bare Mo(110) versus methylated amorphous SiO2 (a model of SiOCH), with 2.8 Si-CH3 and 1.4 OH per nm², initial uptake of bis(ethylcyclopentadienyl)ruthenium after the inhibitor bis(dimethylamino)dimethylsilane (100 Pa; a layer with a one-molecule gap in each cell wherever it stays, which leaves SiOCH with none), precursor at 10 Pa by transition-state theory on optB88-vdW//r²SCAN+rVV10 (no better than guessing on published processes) (remark: r2SCAN+rVV10 missed its lab check on sticking probabilities; first steps on ideal surfaces, not a film's selectivity; one patch of a glass that a learned potential made; the limits are for a further step that takes 1 s or no time; the slab may have a lower form; this approach missed its lab check on selectivity; uptake on Mo(110) may be too high; uptake on SiOCH may be too high) -> lower bound on the orders of magnitude by which uptake is faster on Mo(110) than on SiOCH at 150 °C 14.4, upper bound of log_10(r_Mo(110)/r_SiOCH), r = uptake rate, at 150 °C 18.1